Crystal & Symmetry & System & expt. & Method & Remark & Result \\
\hline
In$_4$P$_2$AsSb & P$\bar{4}$m2, no. 115 & Sn at the Sb position (Sn$_\text{Sb}$), 1 of 4 replaced & - & HSE06 & - & theoretical gap between filled and empty levels 0.000 eV; largest spin moment on one atom 0.236 μB \\
La$_3$Fe$_2$Sn$_7$ intermetallic & P2/m, no. 10 & Y at the La position (Y$_\text{La}$) (next to 4 Fe and 10 Sn), 1 of 6 replaced & - & WC & - & density of states within about 0.4 eV of the Fermi level 0.708 states/eV per atom; spin polarisation near the Fermi level -24.54 % \\
barium calcium bromide BaCa$_2$Br$_6$ & P$\bar{3}$1m, no. 162 & (11$\bar{2}$0) slab, 7.4 Å slab & - & r²SCAN+D3(BJ)+SOC & - & theoretical smallest direct gap 5.054 eV \\
NaAg$_2$SbBr$_6$ & R3, no. 146 & neutral Na antisite on the Ag site (Na$_\text{Ag}$) (site 2 of 2), calculated in a cell of 30 atoms & - & vdW-DF3-opt2 & - & theoretical widest gap near the Fermi level 2.194 eV; theoretical gap between filled and empty levels 2.194 eV \\
indium(III) antimonide(101) slab & P4$_2$/mnm, no. 136 & 12.0 Å slab & InSb (F-43m): electron affinity 4.59 eV (300 K) & PBEsol+D3(BJ) & - & electron affinity 4.1 eV \\
YAu$_4$ intermetallic & C2/m, no. 12 & - & - & HSE06 & doubtful: it includes the strain energy of another functional's geometry & formation energy -0.6 eV/atom \\
BaSr$_3$PBr$_5$ & Imm2, no. 44 & - & - & PBEsol & - & hole mass (harmonic mean over directions) 0.821 m_e \\
CrAl & Fd-3m & Fe substituting for Cr, 1 in 16 & - & r2SCAN & doubtful & largest spin moment on one atom 3.100 μB \\